Relaxed structures from a DFT study of Pd at the Σ9 (114)[1-10] symmetric tilt grain boundary in fcc Cu

They can include metastable forms and reference structures, such as a clean host or a free molecule. Learned potentials proposed many of the starting structures, and made any amorphous part.

A periodic cell (Cu215Pd), relaxed in r2SCAN with the first 32 atoms held:
216
Lattice="10.1135 0 0 5.0567 10.727 0 0 0 22.9923" pbc="T T T"
Cu 5.689 7.987 0.037
Cu 8.217 7.987 0.037
Cu 10.745 7.987 0.037
Cu 13.273 7.987 0.037
Cu 3.16 4.641 0.603
Cu 5.689 4.641 0.603
Cu 8.217 4.641 0.603
Cu 10.745 4.641 0.603
Cu 0.632 0.581 1.017
Cu 3.16 0.581 1.017
Cu 5.689 0.581 1.017
Cu 8.217 0.581 1.017
Cu 4.425 6.601 1.585
Cu 6.953 6.601 1.585
Cu 9.481 6.601 1.585
Cu 12.009 6.601 1.585
Cu 0.632 1.237 21.408
Cu 3.16 1.237 21.408
Cu 5.689 1.237 21.408
Cu 8.217 1.237 21.408
Cu 4.425 5.945 21.976
Cu 6.953 5.945 21.976
Cu 9.481 5.945 21.976
Cu 12.009 5.945 21.976
Cu 6.953 10.004 22.389
Cu 9.481 10.004 22.389
Cu 12.009 10.004 22.389
Cu 14.538 10.004 22.389
Cu 1.896 2.623 22.955
Cu 4.425 2.623 22.955
Cu 6.953 2.623 22.955
Cu 9.481 2.623 22.955
Cu 4.424 9.212 2.013
Cu 6.953 9.214 2.01
Cu 9.482 9.212 2.013
Cu 12.009 9.213 2.014
Cu 3.162 2.746 2.14
Cu 5.692 2.745 2.139
Cu 8.217 2.745 2.139
Cu 10.746 2.746 2.14
Cu 3.161 5.035 3.026
Cu 5.692 5.034 3.021
Cu 8.217 5.034 3.021
Cu 10.747 5.034 3.026
Cu 1.897 0.837 3.159
Cu 4.426 0.836 3.159
Cu 6.954 0.838 3.162
Cu 9.482 0.836 3.159
Cu 5.69 7.47 3.571
Cu 8.215 7.47 3.571
Cu 10.745 7.469 3.575
Cu 13.273 7.47 3.575
Cu 1.898 3.256 4.21
Cu 4.433 3.258 4.21
Cu 6.955 3.26 4.216
Cu 9.477 3.257 4.21
Cu 5.691 9.763 4.303
Cu 8.219 9.763 4.303
Cu 10.747 9.764 4.305
Cu 13.276 9.764 4.305
Cu 4.435 5.74 5.032
Cu 6.956 5.734 5.037
Cu 9.477 5.739 5.032
Cu 12.013 5.735 5.044
Cu 3.165 1.409 5.249
Cu 10.748 1.408 5.249
Cu 5.692 1.412 5.253
Cu 8.22 1.412 5.253
Cu 6.957 8.045 5.742
Cu 4.434 8.054 5.74
Cu 9.479 8.054 5.74
Cu 12.013 8.052 5.741
Cu 3.184 3.941 6.208
Cu 10.729 3.941 6.208
Cu 5.697 3.952 6.24
Cu 8.217 3.951 6.24
Cu 6.957 10.354 6.452
Cu 9.485 10.361 6.452
Cu 12.014 10.36 6.454
Cu 14.542 10.36 6.453
Cu 5.704 6.327 7.184
Cu 8.213 6.326 7.184
Cu 3.198 6.361 7.157
Cu 10.717 6.361 7.157
Cu 1.901 2.09 7.277
Cu 4.43 2.103 7.282
Cu 6.958 2.102 7.281
Cu 9.486 2.102 7.282
Cu 5.695 8.614 7.917
Cu 8.226 8.613 7.917
Cu 10.753 8.631 7.919
Cu 13.281 8.631 7.918
Cu 4.465 4.523 8.341
Cu 6.959 4.521 8.342
Cu 9.453 4.521 8.341
Pd 12.015 4.541 8.343
Cu 0.637 0.314 8.472
Cu 3.167 0.315 8.472
Cu 5.694 0.328 8.475
Cu 8.223 0.327 8.475
Cu 3.187 2.578 9.384
Cu 5.699 2.608 9.367
Cu 8.216 2.607 9.367
Cu 10.729 2.577 9.384
Cu 4.431 6.868 9.488
Cu 6.96 6.87 9.489
Cu 9.49 6.866 9.489
Cu 12.017 6.914 9.516
Cu 6.96 9.472 9.91
Cu 9.49 9.473 9.912
Cu 12.017 9.485 9.918
Cu 14.544 9.474 9.912
Cu 3.192 4.753 10.535
Cu 5.7 4.771 10.496
Cu 8.219 4.77 10.496
Cu 10.729 4.751 10.536
Cu 0.636 0.69 10.905
Cu 3.166 0.691 10.905
Cu 5.692 0.707 10.9
Cu 8.223 0.706 10.9
Cu 5.695 8.105 11.471
Cu 8.223 8.104 11.471
Cu 10.75 8.11 11.478
Cu 13.282 8.11 11.477
Cu 1.902 2.706 11.557
Cu 4.433 2.71 11.561
Cu 6.958 2.721 11.551
Cu 9.484 2.708 11.562
Cu 4.438 6.09 12.114
Cu 6.96 6.086 12.106
Cu 9.481 6.09 12.113
Cu 12.016 6.088 12.104
Cu 6.956 10.137 12.53
Cu 9.487 10.141 12.531
Cu 12.013 10.147 12.529
Cu 14.538 10.141 12.531
Cu 3.167 4.121 13.089
Cu 5.695 4.122 13.085
Cu 8.223 4.121 13.086
Cu 10.751 4.12 13.089
Cu 3.164 1.507 13.528
Cu 5.693 1.509 13.528
Cu 8.219 1.509 13.528
Cu 10.748 1.506 13.528
Cu 4.432 7.977 13.657
Cu 6.959 7.974 13.653
Cu 9.487 7.977 13.657
Cu 12.016 7.978 13.653
Cu 4.432 5.687 14.533
Cu 6.96 5.686 14.529
Cu 9.489 5.687 14.533
Cu 12.017 5.688 14.528
Cu 5.693 9.887 14.669
Cu 8.22 9.887 14.669
Cu 10.75 9.887 14.669
Cu 13.277 9.887 14.669
Cu 1.902 3.256 15.081
Cu 4.431 3.256 15.081
Cu 6.959 3.255 15.079
Cu 9.487 3.256 15.081
Cu 5.695 7.46 15.73
Cu 8.222 7.46 15.73
Cu 10.751 7.461 15.73
Cu 13.279 7.461 15.73
Cu 1.898 0.962 15.812
Cu 4.427 0.962 15.812
Cu 6.955 0.962 15.813
Cu 9.483 0.962 15.812
Cu 3.166 4.989 16.546
Cu 5.695 4.989 16.547
Cu 8.222 4.989 16.547
Cu 10.752 4.989 16.546
Cu 4.427 9.315 16.753
Cu 6.955 9.315 16.753
Cu 9.483 9.315 16.753
Cu 12.012 9.315 16.754
Cu 3.163 2.679 17.25
Cu 5.691 2.679 17.25
Cu 8.219 2.679 17.25
Cu 10.748 2.679 17.25
Cu 4.428 6.767 17.751
Cu 6.956 6.767 17.751
Cu 9.485 6.767 17.751
Cu 12.013 6.767 17.751
Cu 0.632 0.368 17.953
Cu 3.16 0.368 17.954
Cu 5.688 0.368 17.954
Cu 8.217 0.368 17.954
Cu 4.427 4.395 18.69
Cu 6.956 4.395 18.692
Cu 9.484 4.395 18.69
Cu 12.012 4.395 18.691
Cu 5.689 8.621 18.773
Cu 8.217 8.621 18.773
Cu 10.745 8.621 18.773
Cu 13.274 8.621 18.773
Cu 1.895 2.102 19.419
Cu 4.424 2.102 19.418
Cu 6.952 2.102 19.419
Cu 9.48 2.102 19.418
Cu 3.161 6.195 19.837
Cu 5.69 6.195 19.837
Cu 8.218 6.195 19.837
Cu 10.746 6.195 19.837
Cu 6.951 10.396 19.968
Cu 9.479 10.396 19.968
Cu 12.008 10.396 19.968
Cu 14.537 10.396 19.968
Cu 4.424 8.108 20.849
Cu 6.952 8.109 20.849
Cu 9.48 8.108 20.849
Cu 12.009 8.108 20.849
Cu 3.161 3.847 20.981
Cu 5.689 3.846 20.981
Cu 8.218 3.846 20.981
Cu 10.746 3.847 20.982

A periodic cell (Cu215Pd), relaxed in r2SCAN with the first 32 atoms held:
216
Lattice="10.1135 0 0 5.0567 10.727 0 0 0 22.9923" pbc="T T T"
Cu 5.689 7.987 0.037
Cu 8.217 7.987 0.037
Cu 10.745 7.987 0.037
Cu 13.273 7.987 0.037
Cu 3.16 4.641 0.603
Cu 5.689 4.641 0.603
Cu 8.217 4.641 0.603
Cu 10.745 4.641 0.603
Cu 0.632 0.581 1.017
Cu 3.16 0.581 1.017
Cu 5.689 0.581 1.017
Cu 8.217 0.581 1.017
Cu 4.425 6.601 1.585
Cu 6.953 6.601 1.585
Cu 9.481 6.601 1.585
Cu 12.009 6.601 1.585
Cu 0.632 1.237 21.408
Cu 3.16 1.237 21.408
Cu 5.689 1.237 21.408
Cu 8.217 1.237 21.408
Cu 4.425 5.945 21.976
Cu 6.953 5.945 21.976
Cu 9.481 5.945 21.976
Cu 12.009 5.945 21.976
Cu 6.953 10.004 22.389
Cu 9.481 10.004 22.389
Cu 12.009 10.004 22.389
Cu 14.538 10.004 22.389
Cu 1.896 2.623 22.955
Cu 4.425 2.623 22.955
Cu 6.953 2.623 22.955
Cu 9.481 2.623 22.955
Cu 4.423 9.213 2.013
Cu 6.952 9.211 2.009
Cu 9.481 9.212 2.012
Cu 12.009 9.213 2.013
Cu 3.162 2.747 2.144
Cu 5.69 2.747 2.144
Cu 8.218 2.747 2.144
Cu 10.746 2.747 2.144
Cu 3.164 5.036 3.024
Cu 5.693 5.035 3.025
Cu 8.217 5.035 3.025
Cu 10.746 5.036 3.024
Cu 1.897 0.837 3.156
Cu 4.427 0.837 3.158
Cu 6.954 0.838 3.159
Cu 9.481 0.837 3.158
Cu 5.689 7.469 3.572
Cu 8.216 7.47 3.572
Cu 10.744 7.472 3.571
Cu 13.274 7.472 3.571
Cu 1.898 3.266 4.217
Cu 4.428 3.264 4.221
Cu 6.955 3.264 4.222
Cu 9.482 3.264 4.221
Cu 5.692 9.764 4.298
Cu 8.219 9.763 4.298
Cu 10.748 9.765 4.307
Cu 13.275 9.765 4.307
Cu 4.43 5.738 5.037
Cu 6.957 5.741 5.042
Cu 9.484 5.738 5.037
Cu 12.014 5.74 5.034
Cu 3.162 1.414 5.24
Cu 5.693 1.411 5.248
Cu 8.22 1.411 5.248
Cu 10.751 1.414 5.24
Cu 4.433 8.05 5.736
Cu 9.48 8.05 5.736
Cu 6.957 8.053 5.742
Cu 12.013 8.051 5.735
Cu 3.163 3.961 6.237
Cu 5.693 3.962 6.243
Cu 8.222 3.961 6.243
Cu 10.752 3.961 6.237
Cu 6.958 10.364 6.445
Cu 9.477 10.364 6.443
Cu 14.552 10.365 6.443
Cu 12.014 10.363 6.462
Cu 3.165 6.329 7.176
Cu 5.693 6.34 7.185
Cu 8.224 6.34 7.185
Cu 10.752 6.328 7.175
Cu 1.902 2.107 7.267
Cu 4.423 2.114 7.265
Cu 6.959 2.107 7.271
Cu 9.495 2.114 7.265
Cu 5.704 8.633 7.915
Cu 8.217 8.632 7.915
Cu 10.726 8.623 7.877
Cu 13.308 8.625 7.876
Cu 4.428 4.538 8.328
Cu 6.959 4.538 8.326
Cu 9.491 4.537 8.328
Cu 12.016 4.523 8.327
Cu 0.649 0.334 8.473
Cu 3.158 0.334 8.473
Cu 5.661 0.357 8.458
Cu 8.26 0.358 8.458
Cu 3.166 2.621 9.348
Cu 5.694 2.634 9.346
Cu 8.223 2.634 9.346
Cu 10.75 2.622 9.348
Cu 12.016 6.839 9.459
Cu 4.431 6.89 9.472
Cu 6.96 6.888 9.474
Cu 9.488 6.888 9.472
Cu 6.961 9.489 9.927
Cu 9.454 9.487 9.925
Pd 12.018 9.475 9.923
Cu 14.581 9.489 9.926
Cu 3.17 4.793 10.472
Cu 5.697 4.803 10.465
Cu 8.224 4.802 10.466
Cu 10.751 4.793 10.472
Cu 0.641 0.736 10.906
Cu 3.163 0.736 10.905
Cu 5.677 0.761 10.916
Cu 8.24 0.762 10.917
Cu 1.902 2.76 11.528
Cu 4.427 2.768 11.528
Cu 6.958 2.772 11.524
Cu 9.49 2.768 11.528
Cu 10.724 8.045 11.497
Cu 13.308 8.045 11.498
Cu 5.7 8.073 11.466
Cu 8.218 8.073 11.466
Cu 4.441 6.052 12.123
Cu 6.96 6.061 12.115
Cu 9.479 6.051 12.123
Cu 12.017 6.056 12.117
Cu 6.957 10.128 12.507
Cu 9.484 10.125 12.506
Cu 14.542 10.126 12.506
Cu 12.013 10.151 12.528
Cu 3.166 4.112 13.103
Cu 5.697 4.11 13.104
Cu 8.222 4.11 13.104
Cu 10.753 4.112 13.102
Cu 3.163 1.507 13.505
Cu 5.689 1.514 13.512
Cu 8.222 1.515 13.512
Cu 10.749 1.507 13.505
Cu 6.959 7.969 13.65
Cu 4.439 7.966 13.657
Cu 9.48 7.965 13.657
Cu 12.016 7.974 13.651
Cu 4.432 5.681 14.544
Cu 6.96 5.684 14.539
Cu 9.488 5.681 14.543
Cu 12.017 5.687 14.539
Cu 5.693 9.888 14.652
Cu 8.221 9.888 14.653
Cu 10.747 9.887 14.656
Cu 13.28 9.887 14.656
Cu 1.902 3.251 15.086
Cu 4.429 3.251 15.089
Cu 6.959 3.25 15.09
Cu 9.489 3.251 15.089
Cu 5.696 7.46 15.732
Cu 8.22 7.46 15.732
Cu 10.75 7.461 15.729
Cu 13.28 7.461 15.729
Cu 1.899 0.959 15.804
Cu 4.426 0.959 15.806
Cu 6.955 0.957 15.805
Cu 9.485 0.958 15.806
Cu 3.164 4.986 16.553
Cu 5.695 4.985 16.554
Cu 8.221 4.985 16.554
Cu 10.752 4.986 16.553
Cu 4.428 9.316 16.745
Cu 6.955 9.318 16.743
Cu 9.482 9.316 16.746
Cu 12.012 9.315 16.745
Cu 3.162 2.675 17.253
Cu 5.691 2.674 17.252
Cu 8.22 2.674 17.252
Cu 10.749 2.675 17.253
Cu 4.427 6.766 17.75
Cu 6.956 6.766 17.753
Cu 9.484 6.767 17.75
Cu 12.012 6.768 17.751
Cu 0.632 0.366 17.952
Cu 3.16 0.366 17.952
Cu 5.689 0.365 17.951
Cu 8.217 0.365 17.951
Cu 4.426 4.393 18.694
Cu 6.955 4.392 18.696
Cu 9.483 4.393 18.694
Cu 12.011 4.394 18.695
Cu 5.689 8.622 18.768
Cu 8.216 8.623 18.769
Cu 10.745 8.622 18.769
Cu 13.274 8.622 18.769
Cu 1.896 2.1 19.419
Cu 4.424 2.1 19.419
Cu 6.953 2.099 19.418
Cu 9.481 2.1 19.419
Cu 3.161 6.196 19.837
Cu 5.689 6.195 19.837
Cu 8.218 6.195 19.837
Cu 10.746 6.196 19.837
Cu 6.952 10.395 19.967
Cu 9.48 10.396 19.967
Cu 12.009 10.395 19.967
Cu 14.537 10.396 19.967
Cu 4.424 8.109 20.847
Cu 6.952 8.108 20.847
Cu 9.48 8.109 20.847
Cu 12.009 8.109 20.847
Cu 3.161 3.846 20.983
Cu 5.689 3.846 20.983
Cu 8.218 3.846 20.982
Cu 10.746 3.846 20.982

A slab (Cu215Pd), relaxed in r2SCAN with the first 32 atoms held:
216
Lattice="10.1135 0 0 5.0567 10.727 0 0 0 35.8" pbc="T T F"
Cu 0.633 1.252 16.306
Cu 3.161 1.252 16.306
Cu 5.69 1.252 16.306
Cu 8.218 1.252 16.306
Cu 4.426 5.955 16.878
Cu 6.954 5.955 16.878
Cu 9.482 5.955 16.878
Cu 12.01 5.955 16.878
Cu 6.954 10.02 17.302
Cu 9.482 10.02 17.302
Cu 12.01 10.02 17.302
Cu 14.539 10.02 17.302
Cu 1.897 2.639 17.849
Cu 4.426 2.639 17.849
Cu 6.954 2.639 17.849
Cu 9.482 2.639 17.849
Cu 5.69 8.003 17.95
Cu 8.218 8.003 17.95
Cu 10.746 8.003 17.95
Cu 13.274 8.003 17.95
Cu 3.161 4.656 18.496
Cu 5.69 4.656 18.496
Cu 8.218 4.656 18.496
Cu 10.746 4.656 18.496
Cu 0.633 0.592 18.92
Cu 3.161 0.592 18.92
Cu 5.69 0.592 18.92
Cu 8.218 0.592 18.92
Cu 4.426 6.616 19.492
Cu 6.954 6.616 19.492
Cu 9.482 6.616 19.492
Cu 12.01 6.616 19.492
Cu 5.681 8.278 6.5
Cu 8.209 8.278 6.5
Cu 10.738 8.278 6.5
Cu 13.266 8.278 6.5
Cu 9.474 6.106 6.95
Cu 12.002 6.105 6.949
Cu 4.417 6.106 6.95
Cu 6.946 6.106 6.95
Cu 6.945 10.295 7.476
Cu 9.473 10.295 7.476
Cu 12.002 10.294 7.476
Cu 14.53 10.294 7.476
Cu 3.152 4.061 7.904
Cu 5.68 4.061 7.904
Cu 8.209 4.061 7.904
Cu 10.737 4.061 7.905
Cu 4.417 8.01 8.54
Cu 6.945 8.01 8.54
Cu 9.473 8.01 8.54
Cu 12.002 8.009 8.54
Cu 3.152 1.516 8.58
Cu 5.68 1.515 8.581
Cu 8.209 1.515 8.581
Cu 10.737 1.515 8.581
Cu 4.415 5.664 9.337
Cu 6.944 5.664 9.337
Cu 9.472 5.664 9.337
Cu 12.001 5.664 9.337
Cu 5.683 9.898 9.59
Cu 8.211 9.898 9.589
Cu 10.739 9.897 9.589
Cu 13.268 9.897 9.589
Cu 1.888 3.264 9.946
Cu 4.417 3.264 9.946
Cu 6.945 3.264 9.946
Cu 9.473 3.264 9.946
Cu 5.682 7.438 10.585
Cu 8.21 7.438 10.585
Cu 10.739 7.437 10.585
Cu 13.267 7.437 10.585
Cu 1.893 0.964 10.775
Cu 4.421 0.964 10.775
Cu 6.949 0.964 10.775
Cu 9.478 0.964 10.775
Cu 3.154 5.005 11.399
Cu 5.683 5.005 11.399
Cu 8.211 5.005 11.399
Cu 10.739 5.005 11.399
Cu 4.422 9.294 11.661
Cu 6.95 9.294 11.661
Cu 9.479 9.294 11.661
Cu 12.007 9.294 11.661
Cu 3.16 2.7 12.144
Cu 5.688 2.7 12.143
Cu 8.217 2.7 12.143
Cu 10.745 2.7 12.144
Cu 4.422 6.78 12.631
Cu 6.951 6.779 12.631
Cu 9.479 6.78 12.631
Cu 12.008 6.779 12.631
Cu 0.633 0.368 12.876
Cu 3.162 0.368 12.876
Cu 5.69 0.368 12.876
Cu 8.218 0.368 12.876
Cu 4.425 4.417 13.567
Cu 6.954 4.416 13.567
Cu 9.482 4.417 13.567
Cu 12.01 4.417 13.567
Cu 5.69 8.623 13.688
Cu 8.218 8.623 13.688
Cu 10.747 8.623 13.688
Cu 13.275 8.623 13.688
Cu 1.899 2.12 14.314
Cu 4.428 2.12 14.314
Cu 6.956 2.12 14.314
Cu 9.484 2.12 14.314
Cu 3.162 6.211 14.731
Cu 5.69 6.211 14.731
Cu 8.219 6.211 14.731
Cu 10.747 6.211 14.731
Cu 6.956 10.403 14.882
Cu 9.484 10.402 14.882
Cu 12.013 10.402 14.882
Cu 14.541 10.402 14.882
Cu 4.426 8.119 15.766
Cu 6.954 8.119 15.766
Cu 9.482 8.119 15.766
Cu 12.011 8.119 15.766
Cu 3.16 3.863 15.871
Cu 5.689 3.863 15.871
Cu 8.217 3.863 15.871
Cu 10.746 3.863 15.871
Cu 4.425 9.227 19.927
Cu 6.954 9.227 19.926
Cu 9.482 9.227 19.927
Cu 12.01 9.228 19.927
Cu 3.163 2.756 20.032
Cu 5.691 2.756 20.033
Cu 8.218 2.756 20.033
Cu 10.746 2.756 20.033
Cu 3.163 5.04 20.916
Cu 5.69 5.039 20.916
Cu 8.222 5.039 20.917
Cu 10.748 5.04 20.916
Cu 1.898 0.849 21.066
Cu 4.426 0.848 21.067
Cu 6.955 0.849 21.068
Cu 9.483 0.848 21.067
Cu 5.691 7.482 21.483
Cu 8.22 7.482 21.483
Cu 10.749 7.484 21.483
Cu 13.276 7.484 21.483
Cu 1.897 3.261 22.11
Cu 4.426 3.26 22.11
Cu 6.954 3.261 22.112
Cu 9.482 3.26 22.11
Cu 5.69 9.78 22.227
Cu 8.217 9.779 22.227
Cu 10.746 9.78 22.23
Cu 13.274 9.78 22.23
Cu 4.421 5.731 22.926
Cu 6.953 5.729 22.921
Cu 9.486 5.732 22.926
Cu 12.01 5.733 22.925
Cu 3.157 1.417 23.166
Cu 5.685 1.418 23.167
Cu 8.215 1.418 23.168
Cu 10.743 1.417 23.166
Cu 4.424 8.063 23.65
Cu 6.952 8.061 23.652
Cu 9.479 8.063 23.651
Cu 12.008 8.063 23.654
Cu 3.157 3.928 24.138
Cu 5.684 3.93 24.14
Cu 8.216 3.931 24.141
Cu 10.743 3.929 24.139
Cu 6.946 10.367 24.395
Cu 9.472 10.371 24.395
Cu 12.003 10.372 24.396
Cu 14.534 10.371 24.395
Cu 3.159 6.325 25.032
Cu 5.686 6.321 25.021
Cu 8.213 6.322 25.021
Cu 10.74 6.326 25.031
Cu 1.889 2.07 25.216
Cu 4.416 2.074 25.215
Cu 6.946 2.075 25.214
Cu 9.476 2.075 25.215
Cu 5.684 8.623 25.847
Cu 8.206 8.623 25.848
Cu 10.724 8.647 25.833
Cu 13.28 8.646 25.834
Cu 4.416 4.527 26.218
Cu 6.948 4.529 26.213
Cu 9.479 4.528 26.218
Cu 12.004 4.507 26.215
Cu 0.624 0.291 26.461
Cu 3.152 0.291 26.461
Cu 5.678 0.305 26.46
Cu 8.211 0.305 26.46
Cu 4.463 6.869 27.226
Cu 6.945 6.867 27.216
Cu 9.425 6.869 27.227
Cu 3.156 2.628 27.266
Cu 5.682 2.642 27.263
Cu 8.21 2.642 27.263
Cu 10.736 2.628 27.266
Pd 12 6.9 27.314
Cu 6.946 9.409 27.892
Cu 9.477 9.414 27.892
Cu 14.528 9.414 27.893
Cu 12.003 9.459 27.906
Cu 5.686 4.913 28.333
Cu 8.206 4.913 28.334
Cu 3.168 4.885 28.357
Cu 10.724 4.884 28.358
Cu 0.625 0.719 28.851
Cu 3.154 0.719 28.851
Cu 5.68 0.734 28.853
Cu 8.212 0.734 28.853
Cu 1.889 2.881 29.311
Cu 4.421 2.887 29.31
Cu 6.946 2.899 29.308
Cu 9.472 2.887 29.31

A slab (Cu215Pd), relaxed in r2SCAN with the first 32 atoms held:
216
Lattice="10.1135 0 0 5.0567 10.727 0 0 0 35.8" pbc="T T F"
Cu 0.633 1.252 16.306
Cu 3.161 1.252 16.306
Cu 5.69 1.252 16.306
Cu 8.218 1.252 16.306
Cu 4.426 5.955 16.878
Cu 6.954 5.955 16.878
Cu 9.482 5.955 16.878
Cu 12.01 5.955 16.878
Cu 6.954 10.02 17.302
Cu 9.482 10.02 17.302
Cu 12.01 10.02 17.302
Cu 14.539 10.02 17.302
Cu 1.897 2.639 17.849
Cu 4.426 2.639 17.849
Cu 6.954 2.639 17.849
Cu 9.482 2.639 17.849
Cu 5.69 8.003 17.95
Cu 8.218 8.003 17.95
Cu 10.746 8.003 17.95
Cu 13.274 8.003 17.95
Cu 3.161 4.656 18.496
Cu 5.69 4.656 18.496
Cu 8.218 4.656 18.496
Cu 10.746 4.656 18.496
Cu 0.633 0.592 18.92
Cu 3.161 0.592 18.92
Cu 5.69 0.592 18.92
Cu 8.218 0.592 18.92
Cu 4.426 6.616 19.492
Cu 6.954 6.616 19.492
Cu 9.482 6.616 19.492
Cu 12.01 6.616 19.492
Cu 5.681 8.278 6.501
Cu 8.209 8.278 6.5
Cu 10.738 8.278 6.501
Cu 13.266 8.278 6.501
Cu 12.002 6.106 6.95
Cu 4.417 6.106 6.95
Cu 6.945 6.106 6.95
Cu 9.474 6.106 6.95
Cu 6.945 10.294 7.476
Cu 9.473 10.294 7.476
Cu 12.002 10.294 7.476
Cu 14.53 10.294 7.476
Cu 3.152 4.061 7.904
Cu 5.68 4.061 7.904
Cu 8.209 4.061 7.904
Cu 10.737 4.061 7.905
Cu 4.417 8.01 8.541
Cu 6.945 8.01 8.541
Cu 9.473 8.01 8.541
Cu 12.002 8.01 8.541
Cu 3.152 1.515 8.581
Cu 5.68 1.515 8.58
Cu 8.209 1.515 8.58
Cu 10.737 1.515 8.58
Cu 4.415 5.664 9.337
Cu 6.944 5.664 9.337
Cu 9.472 5.664 9.337
Cu 12 5.664 9.337
Cu 5.683 9.897 9.59
Cu 8.211 9.897 9.59
Cu 10.739 9.897 9.59
Cu 13.268 9.897 9.59
Cu 1.888 3.264 9.946
Cu 4.417 3.264 9.946
Cu 6.945 3.264 9.946
Cu 9.473 3.264 9.946
Cu 5.682 7.438 10.585
Cu 8.21 7.438 10.585
Cu 10.738 7.438 10.585
Cu 13.267 7.438 10.585
Cu 1.893 0.964 10.775
Cu 4.421 0.964 10.775
Cu 6.949 0.964 10.775
Cu 9.478 0.964 10.775
Cu 3.154 5.005 11.399
Cu 5.682 5.005 11.399
Cu 8.211 5.005 11.399
Cu 10.739 5.005 11.399
Cu 4.422 9.294 11.661
Cu 6.95 9.294 11.661
Cu 9.479 9.294 11.661
Cu 12.007 9.294 11.661
Cu 3.16 2.7 12.144
Cu 5.688 2.7 12.144
Cu 8.216 2.7 12.144
Cu 10.745 2.7 12.143
Cu 4.422 6.779 12.631
Cu 6.951 6.78 12.631
Cu 9.479 6.779 12.631
Cu 12.008 6.78 12.631
Cu 0.633 0.369 12.876
Cu 3.162 0.369 12.876
Cu 5.69 0.368 12.876
Cu 8.218 0.368 12.876
Cu 4.425 4.417 13.567
Cu 6.954 4.417 13.567
Cu 9.482 4.417 13.567
Cu 12.01 4.417 13.567
Cu 5.69 8.623 13.688
Cu 8.218 8.623 13.688
Cu 10.746 8.623 13.688
Cu 13.275 8.623 13.688
Cu 1.899 2.12 14.314
Cu 4.427 2.12 14.314
Cu 6.956 2.12 14.314
Cu 9.484 2.12 14.314
Cu 3.161 6.211 14.731
Cu 5.69 6.211 14.731
Cu 8.218 6.211 14.731
Cu 10.747 6.211 14.731
Cu 6.956 10.402 14.882
Cu 9.484 10.403 14.882
Cu 12.012 10.402 14.882
Cu 14.541 10.403 14.882
Cu 4.425 8.119 15.766
Cu 6.954 8.119 15.766
Cu 9.482 8.119 15.766
Cu 12.01 8.119 15.766
Cu 3.161 3.864 15.871
Cu 5.689 3.863 15.871
Cu 8.217 3.863 15.871
Cu 10.746 3.863 15.871
Cu 4.425 9.227 19.928
Cu 6.953 9.227 19.927
Cu 9.482 9.227 19.928
Cu 12.01 9.228 19.928
Cu 3.162 2.755 20.032
Cu 5.69 2.755 20.032
Cu 8.219 2.755 20.032
Cu 10.747 2.755 20.033
Cu 3.164 5.038 20.916
Cu 5.692 5.039 20.916
Cu 8.219 5.039 20.916
Cu 10.747 5.038 20.916
Cu 1.898 0.847 21.067
Cu 4.427 0.848 21.068
Cu 6.955 0.848 21.067
Cu 9.483 0.848 21.068
Cu 5.692 7.483 21.485
Cu 8.22 7.483 21.485
Cu 10.748 7.484 21.483
Cu 13.277 7.484 21.483
Cu 1.897 3.259 22.109
Cu 4.427 3.258 22.11
Cu 6.954 3.259 22.11
Cu 9.48 3.258 22.11
Cu 5.689 9.78 22.231
Cu 8.218 9.78 22.231
Cu 10.747 9.781 22.233
Cu 13.274 9.78 22.233
Cu 4.426 5.731 22.922
Cu 6.954 5.731 22.924
Cu 9.481 5.732 22.922
Cu 12.011 5.729 22.922
Cu 3.159 1.417 23.167
Cu 5.688 1.415 23.169
Cu 8.213 1.415 23.169
Cu 10.743 1.416 23.167
Cu 4.423 8.063 23.655
Cu 6.951 8.063 23.655
Cu 9.48 8.064 23.656
Cu 12.008 8.063 23.652
Cu 3.16 3.926 24.135
Cu 5.686 3.929 24.139
Cu 8.213 3.929 24.139
Cu 10.739 3.926 24.136
Cu 6.947 10.369 24.397
Cu 9.476 10.371 24.401
Cu 12.003 10.369 24.406
Cu 14.53 10.371 24.401
Cu 3.157 6.323 25.02
Cu 5.685 6.327 25.025
Cu 8.213 6.327 25.025
Cu 10.741 6.324 25.02
Cu 1.89 2.075 25.212
Cu 4.423 2.069 25.217
Cu 6.947 2.069 25.218
Cu 9.47 2.069 25.218
Cu 10.73 8.624 25.842
Cu 13.275 8.624 25.842
Cu 5.683 8.629 25.851
Cu 8.209 8.63 25.851
Cu 4.419 4.535 26.21
Cu 6.947 4.53 26.211
Cu 9.475 4.535 26.21
Cu 12.004 4.524 26.203
Cu 0.626 0.305 26.459
Cu 3.152 0.305 26.459
Cu 5.679 0.295 26.478
Cu 8.212 0.294 26.478
Cu 12.002 6.84 27.204
Cu 4.415 6.883 27.221
Cu 6.945 6.88 27.217
Cu 9.475 6.883 27.22
Cu 3.154 2.647 27.259
Cu 5.683 2.644 27.264
Cu 8.21 2.644 27.264
Cu 10.738 2.647 27.258
Cu 4.464 9.426 27.91
Cu 6.947 9.432 27.894
Cu 9.43 9.426 27.909
Pd 12.004 9.353 28.019
Cu 3.155 4.93 28.323
Cu 5.682 4.935 28.323
Cu 8.21 4.935 28.323
Cu 10.738 4.93 28.323
Cu 0.63 0.752 28.852
Cu 3.15 0.752 28.852
Cu 5.669 0.765 28.88
Cu 8.225 0.765 28.88
Cu 1.89 2.923 29.3
Cu 4.415 2.927 29.301
Cu 6.947 2.928 29.304
Cu 9.478 2.927 29.301
